DFT results

GFN1-xTB (tight binding) predicts that InAlPAs (R3m) (-1% biaxial strain in the (0001) plane) (remark: without LO-TO splitting) has a highest zone-center phonon of 399 cm-1. PET-OMat-S (machine-learned potential) gives Co4B3 (C2/c) (remark: without LO-TO splitting) a highest zone-center phonon of 721 cm-1.